Calculations on NaYSSe in R3m with revPBE0 yield a calculated direct gap Eg,dir of 4.581 eV.
Calculations on Ga3P2As in C222, no. 21 with HISS yield a calculated direct gap Eg,dir of 2.393 eV.
With HSE06 hybrid DFT, we obtain for Lu3TeS2 in P-3m1, no. 164 a calculated E_gap of 0.00 eV.
With r2SCAN+SOC, we obtain for Hf3C2N in P-3m1, no. 164 (+5.4% shear strain between [0001] and [1-100]) a D(E) averaged from about 0.2 eV below to about 0.2 eV above EF of 0.149 states/eV per atom, an elastic strain energy of 22.75 meV per atom and a τ_shear of 11.28 GPa.